Simulation summary

interstitial H near the interface of amorphous Al2O3 on SnO(001), 0.0 Å into the SnO from interface 1, bonded to 1 O at charge +1, bonded to 1 Sn at charge -1; HSE06+D3(BJ) (remark: one site in one model; a metastable level; includes a wider rearrangement of the stack; the H stays a proton, with its electrons on the stack's own atoms; this method missed its lab check); Et − Ev (0/-1), SnO 0.22 eV; conduction band minimum of SnO minus the (0/-1) charge transition level 0.03 eV; (0/-1) charge transition level above the VBM of amorphous Al2O3 3.21 eV; thermodynamic transition level (0/-1), energy below the conduction band minimum of amorphous Al2O3 2.23 eV